Computed values

Calculations on trigonal K₃Ta₂SbO₉ in P3̄m1, No. 164 with r²SCAN (remark: doubtful) yield a reciprocal of the direction-averaged inverse hole effective mass of 1.381 m_0. Calculations on tetragonal TaCo₂Al in P4/mmm, No. 123 with PBEsol yield an average volume per atom of 12.5 Å3/atom. Calculations on IrPtAl2 in Cmme with r²SCAN yield an average volume per atom of 14.2 Å3/atom. With PBEsol, we obtain for Ca3Sc4O9 in R3 a static k value of 18.8. Calculations on trigonal In₂Al₄P₃As₃ in P3m1, No. 156 with HSE06 (remark: without LO-TO splitting) yield a highest Γ-point phonon frequency of 463 cm^-1. Calculations on tetragonal Ni₂CuAl in P4/mmm, No. 123 with r²SCAN yield a lattice constant a of 3.665 Å, a cell length c of 3.335 Å, a volumetric mass density of 7.705 g/cm³ and a mean NN distance of 2.478 Å. Calculations on hexagonal KLuO₂ in P6₃/mmc, No. 194 with r²SCAN yield an average volume per atom of 15.3 Å3/atom. Calculations on rhombohedral In₅N₃P₂ in R3̄m, No. 166 with PBEsol (remark: doubtful) yield a DOS within ~0.2 eV of EF of 0.236 states/eV per atom. With PBEsol, we obtain for triclinic CsC₄N₃ in P1̄, No. 2 a static k value of 3.8. With r²SCAN, we obtain for rhombohedral HgGa₄Sb₄S in R3m, No. 160 (remark: without LO-TO splitting) a highest Γ-point phonon frequency of 337 cm^-1. With GAM, we obtain for TiHf3B4 in Pmm2 an average volume per atom of 11.9 Å3/atom. Calculations on tetragonal ZrTiPd in P4/nmm, No. 129 with r²SCAN+SOC yield an average volume per atom of 18.0 Å3/atom. Calculations on rhombohedral RbWF₆ in R3̄, No. 148 with LDA (remark: without LO-TO splitting) yield a highest Γ-point phonon frequency of 698 cm^-1. Calculations on monoclinic MoGeO₂ in C2/m, No. 12 (on the lattice of MoSnO2) with PBEsol+DMFT yield a highest long-lived on-site d-electron moment in the paramagnetic (PM) phase of 2.022 Bohr magnetons and a largest instantaneous d-electron local moment of 2.430 Bohr magnetons. With PBEsol, we obtain for orthorhombic CoPd₃Si₈ in Cmmm, No. 65 an average volume per atom of 14.9 Å3/atom. With GW (G0W0@PBE), we obtain for PbTi2O5 in Pmmn a theoretical VBM–CBM gap of 4.50 eV.